Computed values

According to PBE+D3(BJ), In_Ga× (site 1 of 2) in Ga2AlInO6 [R3] (supercell size: 40 atoms, reference: pure elements) (remark: doubtful: it includes the strain energy of another functional's geometry) has a defect formation energy of 1.32 eV.